DFT results

Within DFT-HSE06, O-deficient site (V_O) with added S close to the a-Al2O3/a-InGa3Zn2O8 interface (0.7 Å into the a-Al2O3 from interface 1) (remark: one site in one model; the passivant doesn't stay bonded at the defect; the defect moves or rebonds away from this site; includes a wider rearrangement of the stack; an unsure charge correction; its depth differs with its charge; this method missed its lab check) is found to have an ε(+6/+2) − E_VBM, a-InGa3Zn2O8 of 1.68 eV.
Hf-site Zn near the a-HfO2/a-InGa3Zn2O8 interface (layer: amorphous HfO2, distance from interface 2: 0.9 Å, bonded atoms: 6 O) was studied in TASK (remark: one site in one model; a metastable level in HSE06; the glass itself may hold the carrier; involves a charge at which the stack's own anions bond to each other; the same calculation in HSE06 missed its lab check), where its ε(0/-1) − E_VBM, a-InGa3Zn2O8 equals 0.71 eV.